Simulation summary

PBEsol predicts that orthorhombic HfSnO4 in Cmmm, No. 65 (1:1 superlattice) has a volume of 12.3 A^3/atom.
r2SCAN predicts that monoclinic ordered ZnSnSe1.5Te0.5 in Cm, No. 8 has a volume of 29.8 A^3/atom.